Calculations on stannite Cu2CdSiTe4(100) surface (9.1 Å slab) with PET-MAD-S 1.6 (machine-learned potential) (remark: doubtful: the cells may differ in a second way, such as a distortion that only some of them made, so their differences needn't come from the stated change) yield a surface energy of 0.66 J/m^2.
Calculations on La3Pt2CuIn3 [#157] with PBEsol yield an a of 7.681 Å and a lattice parameter c of 4.046 Å.
With vdW-DF2, we obtain for In_Si (site 3 of 5) in Ge2Si5C [#156] (1 out of 20) a mean density of states in a window of roughly ±0.4 eV centred on EF of 0.119 states/eV per atom.
With PBEsol, we obtain for ZnHfO3 [#148] a single-crystal elastic constant C44 of 26.76 GPa, a max. Γ phonon freq. (computed cell) of 661.5 cm⁻¹, a Hill-averaged Poisson ratio of 0.389, a longitudinal acoustic velocity (polycrystalline average) of 5.154 km s⁻¹, a transverse sound velocity vt of the polycrystalline aggregate of 2.197 km s⁻¹ and a ΘD (elastic) of 328.4 K.
With PBEsol, we obtain for a (100)-cut slab of Y4ScSb5 (roughly 14 Å in thickness, a {310} face of the cubic parent, outermost yttrium substituted with lanthanum) an electron work function of 3.67 eV.
With HSE06, we obtain for a neutral Ta vacancy (next to 8 Ta) in TiTa3 [P4/mmm] (32-atom cell) a mean density of states in a window of roughly ±0.4 eV centred on EF of 1.134 states/eV per atom.
With r2SCAN, we obtain for K2Li2TiSe4 [#21] a mean atomic volume of 27.2 Å³/atom.
Calculations on neutral Bi_i in Y4Bi3 [#220] (Y-rich case, periodic cell with 28 atoms) with TM (remark: doubtful: it includes the strain energy of another functional's geometry) yield a defect formation enthalpy ΔHf of 4.76 eV.